Calculated properties

Crystal	Symmetry	System	Functional	V/N [Å³ per atom]
Sr3Sb2P	P-62m	-	PBEsol	33.2
Te2PtS6	C2/m	+1.5% uniaxial strain along [010]	r2SCAN+D3(BJ)	23.8